At the HSE level, a single titanium atom adsorbed on a suspended TiS<sub>3</sub> monolayer (remark: depends on the cell's size; the same atoms are lower as another defect; not checked against measurements) shows a binding energy of the free neutral atom to the sheet (positive if bound) of 4.60 eV. At the rev-vdW-DF2 level, an adatom of Cl on free-standing monolayer GeSe (puckered) (remark: a carrier spreads over the cell; its spin or shape changed in this method; not checked against measurements) shows a binding energy of the free neutral atom to the sheet (positive if bound) of 2.53 eV.